1. MgHg3As16 (P-1, triclinic), temperature: 600, carriers: electrons, doping: 19: DFT (r2SCAN) longitudinal elastic constant supplied to AMSET 63 GPa
2. CdZnSb4 (F222, orthorhombic), temperature: 600, bands: hse06, carriers: electrons, doping: 19: strained cells' stresses (r2SCAN+rVV10) longitudinal elastic constant supplied to AMSET 65 GPa
3. CsNaSn2Sb2 (R3m, rhombohedral): strained cells' stresses (r2SCAN+rVV10) longitudinal elastic constant supplied to AMSET 47 GPa
4. Cu2AgSnP7 (P2_1/m, monoclinic), temperature: 600, bands: hse06, carriers: electrons, doping: 19: strained cells' stresses (r2SCAN) longitudinal elastic constant supplied to AMSET 139 GPa
5. MgAl2SnSb4 (I-4), temperature: 600, bands: hse06, carriers: electrons, doping: 19: strained cells' stresses (r2SCAN+rVV10) longitudinal elastic constant supplied to AMSET 82 GPa
6. cinnabar-type HgSe, temperature: 600, bands: hse06, carriers: electrons, doping: 19: strained cells' stresses (r2SCAN+rVV10) longitudinal elastic constant supplied to AMSET 44 GPa
7. Ag3AuIn2Ga2Te8 (P-4, tetragonal), temperature: 900, bands: hse06, carriers: holes, doping: 19: strained cells' stresses (r2SCAN+rVV10) longitudinal elastic constant supplied to AMSET 70 GPa
8. Cu2SiTe3 (Pnma, orthorhombic), temperature: 900, bands: hse06, carriers: holes, doping: 19: strained cells' stresses (r2SCAN) longitudinal elastic constant supplied to AMSET 73 GPa